Simulation summary

* Ca2MgAg3Al4 (space group P-4m2), neutral Al-on-Ca antisite, 30-atom cell, from the pure elements: mBEEF (remark: doubtful: it includes the strain energy of another functional's geometry) E_f 1.0 eV
* H4N2TeZn (space group P21), V_H^{×} (site 3 of 4), 32-atom cell, from the pure elements: r2SCAN meta-GGA E_f 1.7 eV